{"compound": "Y5Ge4", "space_group": "Cmce", "system": "r2SCAN-relaxed structure, b < c < a", "method": "r2SCAN with spin–orbit coupling + Boltzmann transport with a constant mean free path", "remark": "not checked against measurements", "transverse Lorentz-force magnetoresistance Δρ/ρ (mean over three axes, B × MFP = 100 T nm) [%]": 1.4, "transverse Lorentz-force magnetoresistance Δρ/ρ (mean over three axes, B × MFP = 1000 T nm) [%]": 44, "longitudinal orbital magnetoresistance Δρ/ρ at Bℓ = 100 T nm, averaged over three axes [%]": 0.88, "longitudinal orbital magnetoresistance Δρ/ρ at Bℓ = 1000 T nm, averaged over three axes [%]": 20}
{"compound": "Ti5CuSb3", "space_group": "P6_3/mcm", "system": "geometry optimized at the r²SCAN level", "method": "PBEsol + Boltzmann transport with a constant mean free path", "remark": "not checked against measurements", "transverse Lorentz-force magnetoresistance Δρ/ρ (mean over three axes, B × MFP = 100 T nm) [%]": 2.9, "transverse Lorentz-force magnetoresistance Δρ/ρ (mean over three axes, B × MFP = 1000 T nm) [%]": 59, "longitudinal orbital magnetoresistance Δρ/ρ at Bℓ = 100 T nm, averaged over three axes [%]": 1.3, "longitudinal orbital magnetoresistance Δρ/ρ at Bℓ = 1000 T nm, averaged over three axes [%]": 22}